Sb3As (R-3m), under +1.5% of biaxial strain in the (0001) plane | GGA-PBE | unit-cell parameter a: 8.640 Å | lattice parameter c: 11.19 Å